Simulation summary

With hybrid DFT (HSE06), we obtain for a neutral calcium-on-yttrium antisite defect (Ca<sub>Y</sub>) in tetragonal CaY<sub>2</sub>SnN in No. 123 (relative to the pure elements, supercell of 30 atoms) (remark: doubtful: it includes the strain energy of another functional's geometry) an energy of formation of 0.14 eV.